r2SCAN with HSE06 band edges run on Ag₂Al₂Se₃S in #5, V_Se, 2a site at (0, 0.71, 0) finished: ZPL energy for hole capture by the -1 charge state = 2.08 eV, Franck–Condon shift for hole capture at charge -1 = 0.28 eV, average vibrational quantum for hole capture by a center of charge -1 = 27 meV, lower bound on the Huang–Rhys factor S for hole capture in charge state -1 = 10.2, classical hole capture barrier from the configuration coordinate diagram (initial charge -1) = 2.93 eV, peak emission energy E_em for hole capture at charge -1 (if radiative) = 1.80 eV
r2SCAN+rVV10 run on CdIn4Sb4S in R3m finished: density of states at the Fermi level with spin-orbit coupling = 0.00 per eV per atom